DFT results

crystal, symmetry, system, theory, remark, result
Y-Zn compound YZn2, P-62m, -, DFT-r2SCAN, -, ρ_calc 6.200 g/cm³; average distance from each atom to its closest neighbor 2.758 Å; lattice parameter along the a axis 6.951 Å; c-axis lattice parameter 4.218 Å; mean Y-site bond distance (CN = 11) 3.122 Å
TaTiNb4Si4 (tantalum titanium niobium silicide), P4/m, "biaxial ε∥ = +1%, (001) plane", SevenNet-0 (machine-learned potential), -, lowest ω_opt(Γ) (< 0 if imaginary) 67.29 1/cm
GeBiO2I, I4mm, -, rMGGAC, -, strong-absorption edge at α = 10 × 10⁴ cm⁻¹ 3.510 eV; reflectance at 589 nm 20.54 %; n(589 nm) 2.658; extinction coefficient κ (λ = 589 nm) 0.000; n(193 nm) 1.704; extinction coefficient κ (λ = 193 nm) 2.000
As2B3InSb2, R3m, -, DFT-HSE06, -, calculated VBM–CBM gap 0.0 eV
HfTi3C2 (hafnium titanium carbide), Pm, -, DFT-PBEsol, -, formation energy per atom -0.7 eV per atom
Cd4STeSe2, Pc, -, DFT-PBEsol, -, volume 29 A^3/atom
La2PdCu, P4/mmm, -, DFT-HSE06, -, calculated VBM–CBM gap 0.0 eV
BaNiOS, Cmcm, -, DFT-r2SCAN, -, electronic density of states near the Fermi level (within about 0.4 eV) 0.619 states/eV per atom; G_Hill 35.68 GPa; Young's modulus (Voigt–Reuss–Hill average) 91.46 GPa; maximum phonon frequency at Γ (simulation cell) 517.4 1/cm; Poisson's ratio (Voigt–Reuss–Hill average) 0.281; polycrystalline longitudinal sound velocity 4.623 km/s
BeMn4Se2Te3, Cm, -, SevenNet-l3i5 (machine-learned potential), not the ground state; without LO-TO splitting, highest phonon wavenumber at q = 0 (without LO–TO splitting) 392 1/cm
La2PtCuC, P4/mmm, on the lattice of La2CoCuC, r2SCAN+rVV10, -, electronic density of states near the Fermi level (within about 0.2 eV) 0.675 states/eV per atom
Mg2Sc2Ag3, R-3m, -, DFT-r2SCAN, -, ρph(300 K) in the ab plane 33.73 μΩ·cm; phonon resistivity ρph parallel to c at T = 300 K 20.76 μΩ·cm; total EPC strength λ 0.278; electron mean free path (EMFP) at 300 K 7.392 nm
Pb2SeTe, P4/nmm, -, r2SCAN+rVV10, -, volume 32 A^3/atom
Al2AsO8P, Cmmm, -, r2SCAN+D3(BJ), -, volume 8 A^3/atom
TaWMo2As4, Pmm2, -, AM05, -, electronic density of states near the Fermi level (within about 0.2 eV) 0.523 states/eV per atom
AgGaSe2O8, C2/m, -, DFT-r2SCAN, doubtful: two programs disagree under PBEsol, c-axis lattice parameter 7.268 Å
GeSi, P-3m1, "biaxial ε∥ = -1.5%, (0001) plane", WC, -, volume 21 A^3/atom